Computed values

tetragonal RuCoSnAl in P4mm, No. 99 (-2% (001) biaxial strain) was studied in GGA-PBEsol, where its mean density of states in a window of roughly ±0.2 eV centred on E$_F$ equals 0.457 states/eV per atom, its spin polarization near E$_F$ equals 2.94 %, its maximum local spin moment equals 0.308 Bohr magnetons, its strain energy equals 12.16 meV/atom and its average in-plane stress (σ$_{xx}$ + σ$_{yy}$)/2 (tensile > 0) equals -6.935 GPa.
monoclinic Ti$_3$Se$_4$ in C2/m, No. 12 was studied in r²SCAN, where its mean density of states in a window of roughly ±0.2 eV centred on E$_F$ equals 0.568 states/eV per atom, its spin polarization near E$_F$ equals 45.67 % and its maximum local spin moment equals 1.175 Bohr magnetons.
Within rev-vdW-DF2, Ni2SSe in P4mm is found to have a mean density of states in a window of roughly ±0.2 eV centred on E$_F$ of 1.173 states/eV per atom, a mean Fermi speed of 3.155 10⁵ m/s, a Voigt–Reuss–Hill shear modulus of 14.51 GPa, a VRH Young's modulus of 38.44 GPa, a C$_{11}$ of 63.48 GPa and a C$_{12}$ of 40.95 GPa.
monoclinic Ni$_2$GeSi in P2$_1$, No. 4 was studied in r2SCAN+rVV10, where its mean density of states in a window of roughly ±0.2 eV centred on E$_F$ equals 0.331 states/eV per atom.
Within GGA-PBEsol, monoclinic CoNi$_2$RuSi$_4$ in Pm, No. 6 (at a pressure of 6 GPa) is found to have a mean density of states in a window of roughly ±0.2 eV centred on E$_F$ of 0.388 states/eV per atom, a spin polarization near E$_F$ of -28.20 % and a maximum local spin moment of 0.232 Bohr magnetons.
HfSTe in P3m1 (-1% uniaxial strain along [11-20]) was studied in r²SCAN, where its mean density of states in a window of roughly ±0.2 eV centred on E$_F$ equals 0.176 states/eV per atom and its mean Fermi speed equals 3.711 10⁵ m/s.
orthorhombic Ni$_3$In$_3$Sn$_2$ in Pmm2, No. 25 was studied in GGA-PBEsol, where its mean density of states in a window of roughly ±0.2 eV centred on E$_F$ equals 0.443 states/eV per atom.
Within PBEsol+SOC, cubic Pd$_3$Au in Pm-3m, No. 221 (keeping the Cu$_3$Au lattice) (remark: doubtful) is found to have a mean density of states in a window of roughly ±0.2 eV centred on E$_F$ of 1.106 states/eV per atom.
Within GGA-PBEsol, Co2NiGe6 in P-3m1 (at 6 GPa) is found to have a mean density of states in a window of roughly ±0.2 eV centred on E$_F$ of 0.267 states/eV per atom.
fcc Cr was studied in GGA-PBEsol, where its mean density of states in a window of roughly ±0.2 eV centred on E$_F$ equals 1.772 states/eV per atom, its mean Fermi speed equals 3.296 10⁵ m/s and its structural energy difference ΔE relative to the bcc phase equals 408.3 meV/atom.
ZrW2 in Fd-3m (-1.2% uniaxial strain along [111]) was studied in GGA-PBEsol, where its mean density of states in a window of roughly ±0.2 eV centred on E$_F$ equals 0.457 states/eV per atom, its strain energy equals 2.209 meV/atom and its stress along the uniaxial loading direction (positive for tension) equals -3.138 GPa.
Within r²SCAN, rhombohedral In$_2$PBi in R3m, No. 160 is found to have a mean density of states in a window of roughly ±0.2 eV centred on E$_F$ of 0.103 states/eV per atom.
trigonal PtCo$_2$Ni in P3m1, No. 156 was studied in PW91, where its mean density of states in a window of roughly ±0.2 eV centred on E$_F$ equals 0.902 states/eV per atom, its mean Fermi speed equals 3.513 10⁵ m/s, its spin polarization near E$_F$ equals -62.27 % and its maximum local spin moment equals 1.797 Bohr magnetons.
rhombohedral GeSnC$_2$ in R3m, No. 160 was studied in GGA-PBEsol, where its mean density of states in a window of roughly ±0.2 eV centred on E$_F$ equals 0.089 states/eV per atom.
hexagonal HfMoN$_2$ in P-6m2, No. 187 (-1.2% (11-20) biaxial strain) was studied in GGA-PBE, where its mean density of states in a window of roughly ±0.2 eV centred on E$_F$ equals 0.380 states/eV per atom, its strain energy equals 6.509 meV/atom and its average in-plane stress (σ$_{xx}$ + σ$_{yy}$)/2 (tensile > 0) equals -7.747 GPa.
Within MS2, tetragonal SnCdS$_2$ in P4mm, No. 99 (remark: doubtful) is found to have a mean density of states in a window of roughly ±0.2 eV centred on E$_F$ of 0.087 states/eV per atom.
Within GGA-PBE, orthorhombic NbMoN$_2$ in Pmm2, No. 25 (-2.4% (001) biaxial strain) is found to have a mean density of states in a window of roughly ±0.2 eV centred on E$_F$ of 0.384 states/eV per atom, a strain energy of 30.08 meV/atom and an average in-plane stress (σ$_{xx}$ + σ$_{yy}$)/2 (tensile > 0) of -19.70 GPa.
Within vdW-DF2, cubic Sr$_2$CuWS$_6$ in Fm-3m, No. 225 is found to have a mean density of states in a window of roughly ±0.2 eV centred on E$_F$ of 0.503 states/eV per atom.
trigonal LuTiTeO$_6$ in P312, No. 149 was studied in GGA-PBE, where its mean density of states in a window of roughly ±0.2 eV centred on E$_F$ equals 0.488 states/eV per atom.
Within GGA-PBE, trigonal HfMoCN in P3m1, No. 156 is found to have a mean density of states in a window of roughly ±0.2 eV centred on E$_F$ of 0.370 states/eV per atom and a mean Fermi speed of 3.827 10⁵ m/s.
WMo2Al in Ama2 was studied in r²SCAN, where its mean density of states in a window of roughly ±0.2 eV centred on E$_F$ equals 0.427 states/eV per atom.
orthorhombic SiC in Pmma, No. 51 was studied in GFN1-xTB (tight binding) (remark: doubtful: it relaxed to a cell whose proportions differ from the given one's by over 8%), where its mean density of states in a window of roughly ±0.2 eV centred on E$_F$ equals 0.169 states/eV per atom and its mean Fermi speed equals 7.061 10⁵ m/s.
hexagonal SrCuP in P6$_3$/mmc, No. 194 was studied in rev-vdW-DF2, where its mean density of states in a window of roughly ±0.2 eV centred on E$_F$ equals 0.091 states/eV per atom.
hexagonal MoReSe$_4$ in P-6m2, No. 187 was studied in DFT-LDA, where its mean density of states in a window of roughly ±0.2 eV centred on E$_F$ equals 0.563 states/eV per atom.